Formula  Symmetry  System  Theory  N(E) within ~0.4 eV of E_F [states/eV per atom]
Y4AlS3  Cmmm  Cd substituting for Al, 1 in 4  HSE03  0.330